Simulation summary

Cl1 Cs2 F5 Re1 [I4mm] by r²SCAN -> mean Bader basin volume (Cs) 36.2 Å³, mean Bader basin volume (Re) 11.7 Å³, mean Bader basin volume (Cl) 29.4 Å³, mean Bader basin volume (F) 16.7 Å³
Bi1 H1 Mg1 Ra1 [P3m1] by r2SCAN+rVV10 -> mean Bader basin volume (Ra) 33.3 Å³, mean Bader basin volume (Mg) 7.9 Å³, mean Bader basin volume (Bi) 57.2 Å³, mean Bader basin volume (H) 13.7 Å³